First-principles data

bare monoclinic HfO2(001), surface Hf atom (bonded to 6 O; 0.8 Å below the adsorbate-free surface's top heavy atom) beside intact adsorbed RuCp2, coverage 0.95 per nm²
functional: PBEsol ΔSCF on r²SCAN+rVV10 geometries
remark: its lab check passed, but had no case like this; the surface is metastable, as it has a lower form; a bond of the surface opens; less sure for a transition metal in a compound
EB(Hf 4f7/2) − EB(substrate Hf 4f7/2): -0.23 eV